{"compound": "tetragonal PbSrBa2O", "space_group": "P4/mmm", "method": "PBEsol", "remark": "doubtful: the cell and its end members may not have kept one structure", "energy of mixing from Ba3PbO and Sr3PbO in the Pm-3m structure [meV/atom]": 18.72}
{"compound": "rhombohedral Al5P3Sb2", "space_group": "R3m", "system": "neutral vacancy on the Sb sublattice (site 1 of 2), 40-atom simulation cell", "method": "PBE", "remark": "doubtful: the moment doesn't fit the electron count, so bands are partly filled on this k-mesh", "net spin moment of the cell [μB]": 0.778, "largest spin moment on one atom [μB]": 0.051}
{"compound": "L12 AlZr3", "system": "(111) face, 5.1 Å thick film", "method": "EAM (force field)", "surface energy [J/m²]": 1.19}
{"compound": "InGaSe2", "space_group": "R3m", "system": "sheet, 2 layers", "method": "LDA", "remark": "doubtful", "ionization energy [eV]": 5.60}
{"compound": "face-centered cubic Pd", "system": "(111) face, 13.4 Å thick film", "method": "WC", "remark": "doubtful: it includes the strain energy of another functional's geometry", "surface energy [J/m²]": 1.64, "lab value": "Pd (fcc, Fm-3m): mean surface energy = 2.1 J/m²"}
{"compound": "cubic TiSrO3", "method": "PBEsol", "lattice constant a [Å]": 3.899, "lab value": "a = 3.905 Å (cubic perovskite, bulk)"}
{"compound": "tetragonal Fe2CsSiAs", "space_group": "I4mm", "system": "(100) face, 5.5 Å thick film", "method": "MACE-MPA-0 (machine-learned potential)", "surface energy [J/m²]": 0.57}
{"compound": "ferroelectric LiTaO3", "space_group": "R3c", "system": "(11-20) surface, 10.4 Å film", "method": "HSE06@PBE", "ionization energy [eV]": 7.86}
{"compound": "Ga2O3", "space_group": "R-3", "system": "(11-20) surface, 10.2 Å film", "method": "r²SCAN+D4", "remark": "doubtful: the cell isn't fully relaxed", "electron affinity [eV]": 5.21, "lab value": "Ga2O3 (C2/m): electron affinity = 4 eV (approximate)"}
{"compound": "trigonal Zn6S5Se", "space_group": "P3m1", "method": "PBEsol", "lattice constant a [Å]": 3.818, "lattice constant c [Å]": 18.75}
{"compound": "orthorhombic GeSi3", "space_group": "Cmcm", "system": "(110) face, film thickness: 12.7 Å, termination: H", "method": "PBEsol", "computed band gap [eV]": 0.81}
{"compound": "rhombohedral B2NP", "space_group": "R3m", "system": "Si substitutional on P, 1 out of 7", "method": "PBE", "remark": "doubtful: it includes the strain energy of another functional's geometry", "substitution energy [eV]": 1.93}
{"compound": "triclinic Sn4S5Se3", "space_group": "P1", "system": "neutral Se-on-S antisite defect (site 1 of 5), 24 atoms per supercell, pure elements as reference", "method": "PET-OMat-S (machine-learned potential)", "remark": "doubtful: it includes the strain energy of another functional's geometry", "formation energy [eV]": 0.19}
{"compound": "orthorhombic Ag2In2Au", "space_group": "Fmm2", "method": "PBEsol", "density [g/cm³]": 11.01, "mean distance to the nearest neighbour [Å]": 2.855}
{"compound": "monoclinic Ni2FeC", "space_group": "Cc", "method": "PBEsol", "mean distance from Ni to its 2 nearest neighbours [Å]": 1.874, "mean distance from Fe to its 2 nearest neighbours [Å]": 1.866}
{"compound": "monoclinic GaInO3", "space_group": "C2/m", "method": "MACE-MPA-0 (machine-learned potential)", "shear modulus (Hill average) [GPa]": 54.22, "Young's modulus (Hill average) [GPa]": 142.0, "Poisson's ratio (Hill average)": 0.309, "longitudinal speed of sound in a polycrystal [km/s]": 5.718, "transverse speed of sound in a polycrystal [km/s]": 3.005, "elastic Debye temperature [K]": 427.0}
{"compound": "K4ZnAs2", "space_group": "R-3m", "system": "neutral As-on-Zn antisite, 28-atom cell", "method": "PBE", "net spin moment of the cell [μB]": 1, "largest spin moment on one atom [μB]": 0.157}
{"compound": "monoclinic Bi3SbS2Te4", "space_group": "Cm", "method": "PET-OMat-S (machine-learned potential)", "remark": "doubtful: it relaxed to a cell whose proportions differ from the given one's by over 8%", "formation energy [eV per atom]": -0.23}
{"compound": "trigonal BaLiP", "space_group": "P31m", "system": "Ge substitutional on P (next to 3 Ba and 6 Li), 1 out of 9", "method": "r²SCAN+rVV10", "substitution energy [eV]": 2.08}
{"compound": "AlB2-type MgB2", "space_group": "P6/mmm", "method": "PBEsol", "density of states within about 0.2 eV of the Fermi level [states/eV per atom]": 0.235, "mean Fermi velocity [10⁵ m/s]": 8.407}
{"compound": "tetragonal WPbO4", "system": "(001) face, 5.8 Å thick film", "method": "LDA", "ionization energy [eV]": 6.28}
{"compound": "trigonal ZnMgO2", "space_group": "P3m1", "system": "neutral vacancy on the Mg sublattice (site 3 of 3), 48-atom simulation cell", "method": "PBEsol", "remark": "doubtful: the moment doesn't fit the electron count, so bands are partly filled on this k-mesh", "net spin moment of the cell [μB]": 1.766, "largest spin moment on one atom [μB]": 0.372}
{"compound": "scrutinyite (PbO2)", "system": "neutral H interstitial defect, 24-atom simulation cell", "method": "PBEsol", "computed gap between filled and empty levels [eV]": 0.000}
{"compound": "cubic PbF2", "system": "(111) face, 3.5 Å thick film", "method": "rSCAN", "electron affinity [eV]": 3.23}
{"compound": "hexagonal Fe3Mn3Sb2P", "space_group": "P-6", "method": "revTPSS", "remark": "doubtful: it includes the strain energy of another functional's geometry", "energy of mixing from MnFeP and MnFeSb in the P-62m structure [meV/atom]": 8.893}
{"compound": "hexagonal SiGe", "space_group": "P-6m2", "system": "Ga substitutional on Si (next to 4 Si), 1 out of 16", "method": "optB88-vdW", "remark": "doubtful: it includes the strain energy of another functional's geometry", "substitution energy [eV]": 0.17}
{"compound": "ReMoS4", "system": "sheet", "method": "HSEsol", "remark": "doubtful: this k-mesh is coarse for a metal", "work function [eV]": 4.83}
{"compound": "orthorhombic TiZrPb2O6", "space_group": "Pmm2", "method": "PBE0", "computed widest gap near the Fermi level [eV]": 4.445, "computed gap between filled and empty levels [eV]": 4.445}
{"compound": "tetragonal CaN2", "space_group": "I4/mmm", "system": "(100) face, 10.6 Å thick film", "method": "PBEsol", "work function [eV]": 2.59}
{"compound": "rhombohedral Al4P3As", "space_group": "R3m", "system": "Te substitutional on P (site 2 of 3), 1 out of 12", "method": "PBE", "lattice constant a [Å]": 3.961, "lattice constant c [Å]": 38.67, "mean distance from the doped site to its 4 nearest neighbours [Å]": 2.695, "change in volume per atom [%]": 1.840}
{"compound": "Ga6Te3SeS2", "system": "sheet", "method": "HSE06@PBE", "remark": "doubtful", "electron affinity [eV]": 3.81}
{"compound": "B2 ZnY", "space_group": "Pm-3m", "system": "Cu substitutional on Zn, 1 out of 16", "method": "MACE-MPA-0 (machine-learned potential)", "substitution energy [eV]": 0.26}